Simulation summary

| formula | space group | system | theory | remark | magnetization M [μB per atom] |
|---|---|---|---|---|---|
| Ni-Hg-Au compound Ni₁₀HgAu | C2/m | +4.5% shear strain between [010] and [100] | HSE12s | doubtful: the cells may be in different spin or electronic states, so their differences needn't come from the stated change | 0.73 |
| Fe-Zn-Ga compound FeZn₆Ga₆ | C2/m | - | PBEsol+SOC | - | 0.06 |